DFT results

Crystal; Space group; Method; Result
La-Au-Al compound LaAu3Al2; Cmcm; DFT (r2SCAN); "occupation n_5d per La atom 2.1; La 5d-band center vs. E_F (occupied states) -2.53 eV; occupation n_4f per La atom 0.2; La 4f-band center vs. E_F (occupied states) -2.02 eV; occupation n_5d per Au atom 9.6; Au 5d-band center vs. E_F (occupied states) -5.31 eV"
AgPbC2O6; C2/c; DFT (r2SCAN); magnetic moment 0.00 μ_B/atom
K2BiSbS4; P2/m; r²SCAN+rVV10 shifted to the HSE06 gap; "refractive index n for 589 nm light polarised normal to (001) 2.96; a-axis refractive index at 589 nm 3.33; n_b(589 nm) 3.34"
Sc3S2 (scandium sulfide); R-3m; DFT (r2SCAN); "mean Bader effective charge Q_B of Sc 1.09 e; mean Bader effective charge Q_B of S -1.63 e"